Calculated properties

MACE-MPA-0 (machine-learned potential) gives fluorite-type cobalt disilicide (+1.5% [110] uniaxial strain) a ΔE vs. the undeformed cell of 1.819 meV/atom and a uniaxial normal stress (compression negative) of 2.991 GPa.
MACE-MPA-0 (machine-learned potential) predicts that monoclinic BaB2S4 in Cc (+1.2% isotropic strain within the (100) plane) has a ΔE vs. the undeformed cell of 1.073 meV/atom and an average in-plane stress (σ_xx + σ_yy)/2 (tensile > 0) of 0.645 GPa.
MACE-MPA-0 (machine-learned potential) predicts that MnFePd in I4mm (+2.4% shear strain between [001] and [100]) (remark: doubtful: it relaxed to a cell whose proportions differ from the given one's by over 8%) has a ΔE vs. the undeformed cell of 2.233 meV/atom and a shearing stress (τ) of 2.157 GPa.
EAM (force field) predicts that orthorhombic W6Ti in Fmmm (+2.4% isotropic strain within the (001) plane) has a ΔE vs. the undeformed cell of 27.16 meV/atom and an average in-plane stress (σ_xx + σ_yy)/2 (tensile > 0) of 10.72 GPa.
DFT (PBE) predicts that triclinic Ga6AlScO12 in P1 (+1.5% isotropic strain within the (001) plane) has a ΔE vs. the undeformed cell of 4.040 meV/atom and an average in-plane stress (σ_xx + σ_yy)/2 (tensile > 0) of 3.924 GPa.
PET-OMat-S (machine-learned potential) predicts that hexagonal CoRh in P-6m2 (+2% isotropic strain within the (0001) plane) has a ΔE vs. the undeformed cell of 10.45 meV/atom and an average in-plane stress (σ_xx + σ_yy)/2 (tensile > 0) of 6.412 GPa.
DFT (PBEsol) predicts that tetragonal NbTaNa2O6 in P4/mmm (shear strain of +1.12% between the [001] and [100] directions) has a ΔE vs. the undeformed cell of 0.373 meV/atom and a shearing stress (τ) of 0.871 GPa.
PBE+D3(BJ) predicts that orthorhombic LiAgS in Cmcm (+1% isotropic strain within the (010) plane) has a ΔE vs. the undeformed cell of 0.423 meV/atom and an average in-plane stress (σ_xx + σ_yy)/2 (tensile > 0) of 0.428 GPa.